Within SCAN+rVV10, Pd$_{2}$Al$_{3}$Sn (space group Pn$\bar{3}$m) (remark: doubtful: it includes the strain energy of another functional's geometry) is found to have an energy of mixing ΔE$_{mix}$ (reference states: PdAl$_{2}$ and PdSn$_{2}$, both in space group Fm$\bar{3}$m) of 10.03 meV atom⁻¹.
Within vdW-DF-cx, Pd2AlSn3 (space group Pn-3m) (remark: doubtful: it includes the strain energy of another functional's geometry) is found to have an energy of mixing ΔE$_{mix}$ (reference states: PdAl$_{2}$ and PdSn$_{2}$, both in space group Fm$\bar{3}$m) of 29.69 meV atom⁻¹.
PdAlSn (space group F$\bar{4}$3m) was studied in vdW-DF-cx (remark: doubtful: it includes the strain energy of another functional's geometry), where its energy of mixing ΔE$_{mix}$ (reference states: PdAl$_{2}$ and PdSn$_{2}$, both in space group Fm$\bar{3}$m) equals 7.912 meV atom⁻¹.